First-principles data

With r²SCAN+U, we obtain for Sb 3d5/2 in trirutile nickel antimonate a binding energy E_B (E_VBM = 0) of 528.50 eV.
Calculations on the Sc 2p3/2 core level of ScGa3N4 (Cm) with HSE06 yield a binding energy E_B (E_VBM = 0) of 396.95 eV.
With r2SCAN, we obtain for Sb 3d in zinc-blende indium antimonide (reference: antimony, in space group 166) a binding energy E_B (E_VBM = 0) of 527.48 eV, a core-electron binding energy shift (ΔCEBE) of -0.72 eV, a core-level shift excluding final-state screening of -1.01 eV and a final-state contribution to the core-level shift of 0.29 eV.
With r2SCAN, we obtain for O 1s in O6 Rh1 Sr3 Y1 (R-3c) (reference: IrO2, in space group 136) a binding energy E_B (E_VBM = 0) of 528.88 eV, a core-electron binding energy shift (ΔCEBE) of -1.12 eV, a core-level shift excluding final-state screening of -2.39 eV and a final-state contribution to the core-level shift of 1.27 eV.
Calculations on O 1s in barium metaniobate (Pbam) with HSE06 yield a binding energy E_B (E_VBM = 0) of 526.53 eV.
Calculations on Ag 3d in Ag3 N1 O3 Se1 (R3c) (reference: silver, in space group 225) with r2SCAN yield a binding energy E_B (E_VBM = 0) of 367.35 eV, a core-electron binding energy shift (ΔCEBE) of -0.95 eV, a core-level shift excluding final-state screening of -2.15 eV and a final-state contribution to the core-level shift of 1.20 eV.
Calculations on O 1s in Mg1 O5 V2 (Cmcm) with r²SCAN+U yield a binding energy E_B (E_VBM = 0) of 529.79 eV.
Calculations on As 3d in As1 Mg1 P1 Si1 (Cc) (reference: arsenic, in space group 166) with r2SCAN yield a binding energy E_B (E_VBM = 0) of 39.91 eV, a core-electron binding energy shift (ΔCEBE) of -1.79 eV, a core-level shift excluding final-state screening of -2.32 eV and a final-state contribution to the core-level shift of 0.53 eV.
With HSE06, we obtain for O 1s in tetragonal yttrium niobate (I41/a) a binding energy E_B (E_VBM = 0) of 526.42 eV.
With HSE06, we obtain for Se 3d5/2 in 1T-hafnium diselenide a binding energy E_B (E_VBM = 0) of 52.60 eV.
Calculations on the Se 3d5/2 core level of orthorhombic Sb2Se3 (Pnma) with HSE06 yield a binding energy E_B (E_VBM = 0) of 52.54 eV.
Calculations on Te 3d in Ge4 Se1 Te3 (R3m) (reference: NiTe2, in space group 164) with r2SCAN yield a binding energy E_B (E_VBM = 0) of 572.73 eV, a core-electron binding energy shift (ΔCEBE) of 0.11 eV, a core-level shift excluding final-state screening of -0.28 eV and a final-state contribution to the core-level shift of 0.40 eV.